Calculations on ordered Mg₂Al₁.₅Ga₀.₅S₅ (Cm, No. 8) with r²SCAN+D3(BJ) yield a harmonic average of the effective mass of holes over crystal directions of 0.858 mₑ and a ΔH_mix relative to Mg₂Ga₂S₅ (P-3m1) and Mg₂Al₂S₅ (P-3m1) of 0.166 meV per atom.

Calculations on Ca₂GeO₄ (calcium orthogermanate) (Fddd, No. 70) with GGA-PBEsol yield a harmonic average of the effective mass of holes over crystal directions of 1.559 mₑ, a GH of 43.06 GPa, a VRH-averaged elastic modulus E of 112.7 GPa, a Poisson's ratio from the Hill-averaged bulk and shear moduli of 0.309, a vL (polycrystal) of 6.465 km/s and a polycrystalline transverse sound velocity of 3.399 km/s.

Calculations on a sheet of InGaSe3 (Cmc21) (1 layer) with r²SCAN+D3(BJ) yield a harmonic average of the effective mass of holes over crystal directions of 0.540 mₑ.

Calculations on ordered GaSe₀.₂₅S₀.₇₅ (Cm, No. 8) with r²SCAN+D3(BJ) yield a harmonic average of the effective mass of holes over crystal directions of 0.446 mₑ, a GH of 21.84 GPa, a VRH-averaged elastic modulus E of 53.98 GPa, a ΔH_mix relative to GaSe (R3m) and GaS (R3m) of 5.552 meV per atom and a Poisson's ratio from the Hill-averaged bulk and shear moduli of 0.236.

Calculations on ordered La₃MnIn₀.₅Ga₀.₅S₇ (P3, No. 143) with GGA-PBEsol (remark: not the ground state; doubtful: the gap is so narrow that the bands may be inverted) yield a harmonic average of the effective mass of holes over crystal directions of 2.886 mₑ.

Calculations on a two-dimensional structure of TiS₃ (titanium trisulfide) (Cmcm, No. 63) (1 layer) with r²SCAN+D3(BJ) yield a harmonic average of the effective mass of holes over crystal directions of 0.471 mₑ.

With rVV10, we obtain for InSb₃S₆ (P2₁/m, No. 11) a harmonic average of the effective mass of holes over crystal directions of 1.009 mₑ, a GH of 8.49 GPa, a VRH-averaged elastic modulus E of 22.78 GPa and a Poisson's ratio from the Hill-averaged bulk and shear moduli of 0.341.

With SCAN+rVV10, we obtain for CdHg2C3N6 (C2/m) (remark: doubtful) a harmonic average of the effective mass of holes over crystal directions of 0.725 mₑ.

With r²SCAN, we obtain for Li6AsSb (P-6m2) a harmonic average of the effective mass of holes over crystal directions of 0.438 mₑ.

With r²SCAN, we obtain for PbCd₅S₆ (C2/m, No. 12) a harmonic average of the effective mass of holes over crystal directions of 0.570 mₑ, a GH of 33.96 GPa, a VRH-averaged elastic modulus E of 88.60 GPa, a ΔH_mix relative to PbS (Fm-3m) and CdS (Fm-3m) of 5.245 meV per atom, a Poisson's ratio from the Hill-averaged bulk and shear moduli of 0.305 and a vL (polycrystal) of 4.394 km/s.

With HSE, we obtain for AgScRbCsF₆ (R3, No. 146) (remark: doubtful) a harmonic average of the effective mass of holes over crystal directions of 2.535 mₑ.

Calculations on MgCdHg2Te4 (R3m) with r²SCAN yield a harmonic average of the effective mass of holes over crystal directions of 0.092 mₑ.